Simulation summary

r²SCAN run on YAsTe [Pnma, No. 62] finished: cell parameter a = 18.40 Å, b lattice parameter = 4.052 Å, lattice constant c = 4.130 Å, density = 6.286 g/cc, mean nearest-neighbor separation = 2.897 Å, shortest Y–neighbor distance in the first coordination shell = 3.017 Å
r²SCAN run on Pt [R-3m], +2% biaxial strain in the (0001) plane finished: cell parameter a = 2.803 Å, lattice constant c = 20.60 Å, density = 20.81 g/cc, mean nearest-neighbor separation = 2.793 Å, shortest Pt–neighbor distance in the first coordination shell = 2.793 Å, first-shell Pt bond distance (max.) = 2.823 Å [experiment: unstrained Pt (Fm-3m): density = 21.4 g/cm³ (at STP)]
r²SCAN run on V₃Mo₄ [I4/mmm, No. 139] finished: cell parameter a = 3.077 Å, lattice constant c = 21.51 Å, density = 8.751 g/cc, mean nearest-neighbor separation = 2.658 Å, shortest V–neighbor distance in the first coordination shell = 2.650 Å, first-shell V bond distance (max.) = 2.673 Å
r²SCAN+D3(BJ) run on NbMo3S7Se [P3m1] finished: cell parameter a = 3.226 Å, lattice constant c = 24.73 Å, density = 5.099 g/cc, mean nearest-neighbor separation = 2.429 Å
GGA-PBEsol run on AgNi₂VS₄ [P4̄2m, No. 111], under biaxial strain of +1% in the (001) plane finished: cell parameter a = 5.311 Å, lattice constant c = 5.650 Å, density = 4.215 g/cc, mean nearest-neighbor separation = 2.243 Å, shortest Ni–neighbor distance in the first coordination shell = 2.207 Å, first-shell Ni bond distance (max.) = 2.207 Å
r²SCAN run on Mg₂RhAl₃ [R3̄m, No. 166] finished: cell parameter a = 5.275 Å, lattice constant c = 12.44 Å, density = 3.865 g/cc, mean nearest-neighbor separation = 2.706 Å, shortest Al–neighbor distance in the first coordination shell = 2.572 Å, first-shell Al bond distance (max.) = 3.080 Å
r²SCAN run on RuPt4Ni3 [I4/mmm] finished: cell parameter a = 3.827 Å, lattice constant c = 14.76 Å, density = 16.25 g/cc, mean nearest-neighbor separation = 2.630 Å
GGA-PBEsol run on CGeSi3 [C2/m] finished: cell parameter a = 11.74 Å, b lattice parameter = 3.521 Å, lattice constant c = 8.943 Å, density = 3.459 g/cc, mean nearest-neighbor separation = 2.048 Å, conventional unit-cell parameter β = 118.7 degrees
r²SCAN+rVV10 run on PtMo₂Se₂Te₄ [P6̄m2, No. 187], under biaxial strain of +1% in the (0001) plane finished: cell parameter a = 3.593 Å, lattice constant c = 20.67 Å, density = 7.582 g/cc, mean nearest-neighbor separation = 2.672 Å, shortest Te–neighbor distance in the first coordination shell = 2.733 Å, first-shell Te bond distance (max.) = 2.733 Å
GGA-PBEsol run on NbRu₈ [I4/mmm, No. 139] finished: cell parameter a = 8.103 Å, lattice constant c = 3.786 Å, density = 12.04 g/cc, mean nearest-neighbor separation = 2.631 Å
r²SCAN run on Fe₆BSi₂ [P6̄2m, No. 189], under biaxial strain of +3% in the (0001) plane finished: cell parameter a = 6.339 Å, lattice constant c = 2.838 Å, density = 6.760 g/cc, mean nearest-neighbor separation = 2.279 Å, shortest Fe–neighbor distance in the first coordination shell = 2.099 Å, first-shell Fe bond distance (max.) = 2.838 Å
r²SCAN run on TiIr₇ [Fm3̄m, No. 225] finished: cell parameter a = 7.709 Å, density = 20.20 g/cc, mean nearest-neighbor separation = 2.725 Å
GGA-PBEsol run on Fe₅Pt₃ [P4/mmm, No. 123] finished: cell parameter a = 5.311 Å, lattice constant c = 3.665 Å, density = 13.89 g/cc, mean nearest-neighbor separation = 2.603 Å
HSE run on BaSrGeS4 [P21/m] finished: cell parameter a = 6.813 Å, b lattice parameter = 6.791 Å, lattice constant c = 8.556 Å, density = 3.759 g/cc, mean nearest-neighbor separation = 2.456 Å, conventional unit-cell parameter β = 108.1 degrees
GGA-PBEsol run on NpCl₄ [I4₁/amd, No. 141] finished: cell parameter a = 8.187 Å, lattice constant c = 7.504 Å, density = 5.003 g/cc, mean nearest-neighbor separation = 2.613 Å [experiment: a = 8.27, c = 7.47 Å (tetragonal), density = 4.92 g/cm³]
r²SCAN run on sigma-Ta2Al [P42/mnm], -1.2% biaxial strain in the (001) plane finished: cell parameter a = 9.786 Å, lattice constant c = 5.238 Å, density = 12.87 g/cc, mean nearest-neighbor separation = 2.641 Å, shortest Ta–neighbor distance in the first coordination shell = 2.604 Å, first-shell Ta bond distance (max.) = 3.274 Å [experiment: unstrained Ta2Al (Nb2Al type, P42/mnm): a = 9.828, c = 5.232 Å; unstrained Ta2Al (P42/mnm): density = 12.774 g/cm³ (X-ray)]